Calculations on a Nb_W center in γ-O3W (Wyckoff 4e, fractional coordinates (0.47, 0.53, 0.72), defect formation energy minimized over allowed chemical potentials) with r2SCAN with HSE06 band edges yield a defect formation energy of the +2 charge state for EF at the valence band edge of -0.61 eV and a defect formation energy of the -1 charge state for EF at the valence band edge of 2.65 eV.

With r2SCAN with HSE06's shift, we obtain for melt-quenched amorphous Ga10Te55S35 a calculated optical band gap Eg from the Tauc plot of 0.778 eV and a refractive index at 1550 nm of 3.631.

With r2SCAN+rVV10, we obtain for the Mössbauer hyperfine parameters of 193Ir in triclinic IrMn2S6 [P-1] a ΔEQ(Ir) of -4.19 mm/s, an EFG tensor eigenvalue Vzz for Ir of -26.7 ×10²¹ V/m² and an EFG asymmetry parameter η at the Ir site of 0.35.

With r2SCAN + SOC, we obtain for tetragonal Co4CrMn3 [I4/mmm] a MCA constant of -0.11 MJ/m³ and a magnetic anisotropy energy (MAE) of -0.0085 meV per magnetic atom.

Calculations on the Mössbauer hyperfine parameters of 193Ir in hexagonal Ca3In3IrSn2 [P-62m] with DFT (r2SCAN) yield a ΔEQ(Ir) of 0.37 mm/s, an EFG tensor eigenvalue Vzz for Ir of 2.39 ×10²¹ V/m² and an EFG asymmetry parameter η at the Ir site of 0.00.

With r2SCAN + SOC, we obtain for monoclinic Cu2NiPt [C2/m] an orbital moment of Ni with magnetisation in the [0.01 −0.46 1] direction of 0.020 Bohr magnetons and an orbital moment of Ni with magnetisation in the [−0.01 1 0.16] direction of 0.012 Bohr magnetons.

With HSE06 + SOC, we obtain for monoclinic As4Fe [C2/m] an intrinsic conductivity normalised by the relaxation time τ at 300 K of 4.9e-06 ×10¹⁸ per Ω m s.

Calculations on La2Ir2Al [Immm] with DFT (r2SCAN) yield an EFG tensor eigenvalue Vzz for Ir of 32.4 ×10²¹ V/m² and an EFG asymmetry parameter η at the Ir site of 0.85.

Calculations on a Sn_i center in K2NiF4-type Ba2O4Sn (in the growth regime where the defect forms most readily) with r2SCAN with HSE06 band edges yield a defect formation energy of the +4 charge state for EF at the valence band edge of -3.94 eV, a defect formation energy of the +3 charge state for EF at the valence band edge of -1.42 eV and a defect formation energy of the +2 charge state for EF at the valence band edge of -0.13 eV.

Calculations on holes in β-K2Te2 [P63/mmc] with HSE06 + SOC yield a Seebeck coefficient α for a doping density of 1e+21/cm³ at 900 K of 90 μV/K.

With r2SCAN + SOC, we obtain for orthorhombic CoNi2Rh [Ama2] a Rh orbital magnetic moment (spin quantization axis along a) of 0.067 Bohr magnetons and a rhodium orbital moment m_orb for S ∥ c of 0.065 Bohr magnetons.

With DD-RSH-CAM, we obtain for a Vac_O center in monoclinic O4SnTi [Cm] (position 2a, x/a = 0.12, y/b = 0, z/c = 0.78) (remark: further charges may be stable) a charge-state transition level (+/2+) under the CBM of 1.15 eV.

With HSE06 + SOC, we obtain for GaAs/In0.1875Al0.8125As0.5P0.5 on GaAs(001) a barrier height for electrons going from GaAs to In0.1875Al0.8125As0.5P0.5 of 0.083 eV.

Calculations on Hf3IrAl3Ge2 [P-62m] with DFT (r2SCAN) yield an absolute value of the nuclear quadrupole coupling constant of iridium of 67.9 MHz and an Ir NQR frequency ν_NQR (highest line) of 33.9 MHz.

With DFT (r2SCAN), we obtain for tetragonal BeMgS2 [I-42d] (remark: signs depend on the cell's orientation) an electro-optic coefficient r41 of 0.29 pm/V and an electro-optic coefficient r63 of 0.28 pm/V.

Calculations on orthorhombic IrMo2Pt [Pmmm] with DFT (r2SCAN) yield an EFG tensor eigenvalue Vzz for Mo of -0.55 ×10²¹ V/m², an EFG asymmetry parameter η at the Mo site of 0.01, an absolute value of the nuclear quadrupole coupling constant of molybdenum of 0.290 MHz, a Mo NQR frequency ν_NQR (highest line) of 0.087 MHz, an EFG tensor eigenvalue Vzz for Ir of 7.84 ×10²¹ V/m² and an EFG asymmetry parameter η at the Ir site of 0.57.

With r2SCAN+U, we obtain for Ag2NiCoF7 [Imma] an effective mass of holes in the c direction of 2.9 m₀, a hole effective mass along a of 8.7 m₀ and an effective hole mass parallel to b of 14 m₀.

Calculations on SrGa3(BO3)4 [R32] with DFT (r2SCAN) yield a Sr root mean square displacement (1D RMSD) at 0 K of 0.040 Å, a Ga root mean square displacement (1D RMSD) at 0 K of 0.038 Å, a B root mean square displacement (1D RMSD) at 0 K of 0.052 Å and an O root mean square displacement (1D RMSD) at 0 K of 0.056 Å.

Calculations on monoclinic InIrLa3 [P21/m] with DFT (r2SCAN) yield an EFG tensor eigenvalue Vzz for Ir of -40.7 ×10²¹ V/m², an EFG asymmetry parameter η at the Ir site of 0.14, an absolute value of the nuclear quadrupole coupling constant of iridium of 803 MHz and an Ir NQR frequency ν_NQR (highest line) of 403 MHz.

With r2SCAN with HSE06 band edges, we obtain for a Vac_O center in monoclinic CuNb13O33 [C2/m] (site multiplicity 4, Wyckoff letter i, coordinates 0.2, 0, 0.53) (remark: further charges may be stable; By its imaginary polar vibration the perfect crystal would distort at 0 K, and these numbers are for the undistorted form) a charge-state transition level (0/+) referenced to the VBM of 1.97 eV.

Calculations on holes in LaAu3Sc4O12 [Im-3] with HSE06 + SOC yield a Seebeck coefficient α for a doping density of 1e+18/cm³ at 900 K of 829 μV/K, a Seebeck coefficient α for a doping density of 1e+19/cm³ at 900 K of 631 μV/K, a Seebeck coefficient α for a doping density of 1e+20/cm³ at 900 K of 432 μV/K and a Seebeck coefficient α for a doping density of 1e+21/cm³ at 900 K of 233 μV/K.

Calculations on stillwellite-type AsBBaO5 (T = 300 K) with DFT (r2SCAN) yield a frequency at 50% cumulative lattice thermal conductivity for 100 nm grains of 109 cm⁻¹.

Calculations on cubic Cr4Se8Sn [F-43m] with DFT (r2SCAN) yield a Weiss temperature θW of 285 K.

Calculations on the Mössbauer hyperfine parameters of 193Ir in monoclinic IrNi6Zn3 [P21/m] with DFT (r2SCAN) yield a ΔEQ(Ir) of -0.62 mm/s, an EFG tensor eigenvalue Vzz for Ir of -3.86 ×10²¹ V/m² and an EFG asymmetry parameter η at the Ir site of 0.45.

With DFT (r2SCAN), we obtain for tetragonal Nb2PtV [P42/mmc] an EFG tensor eigenvalue Vzz for Pt of -5.56 ×10²¹ V/m² and an EFG asymmetry parameter η at the Pt site of 0.06.

With r2SCAN+rVV10, we obtain for monoclinic LiNa2Np3Se6 [C2/m] an E_hull of 7 meV/atom.

Calculations on Nb2Mn3Ir [C2] with DFT (r2SCAN) yield an E_hull of 29 meV/atom, a cohesion energy of 5.21 eV atom⁻¹, a DOS(EF) of 0.91 per eV per atom, a bare linear specific-heat coefficient γb of 12.84 mJ/(mol K²), a theoretical density of 10.01 g/cm³ and an energy of formation including the spin-orbit interaction of -0.275 eV atom⁻¹.

With DD-RSH-CAM, we obtain for a Va_O center in monoclinic Nb2O11SrV2 [Cm] (Wyckoff site 4b, x = 0.47, y = 0.26, z = 0.74) (remark: further charges may be stable; By its imaginary polar vibration the perfect crystal would distort at 0 K, and these numbers are for the undistorted form) a charge-state transition level (+/2+) under the CBM of 1.76 eV.

Calculations on Al2VO5 [Cmcm] with GW (G₀W₀@r2SCAN) yield a calculated min. direct gap of 1.11 eV, a calculated fundamental gap including spin–orbit effects of 1.11 eV, a renormalisation factor Z at the valence-band maximum of 0.60 and a quasiparticle renormalization factor Z at the CBM of 0.61.

With r2SCAN with HSE06 band edges, we obtain for a C_O center in monoclinic K6O7Si2 [P21/c] (position 2a, x/a = 0, y/b = 0, z/c = 0) a charge-state transition level (2-/-) under the CBM of 0.31 eV.

With DFT (r2SCAN), we obtain for Sc5Ag [Cm] an EFG tensor eigenvalue Vzz for Ag of -4.24 ×10²¹ V/m² and an EFG asymmetry parameter η at the Ag site of 0.08.

Calculations on Mn on Ca's site in CaBi2O4 [C2/m] (in the growth that favours it most) with r2SCAN with HSE06 band edges (remark: further charges may be stable) yield a defect formation energy of the +1 charge state for EF at the valence band edge of -1.16 eV and a defect formation energy of the 0 charge state for EF at the valence band edge of 0.79 eV.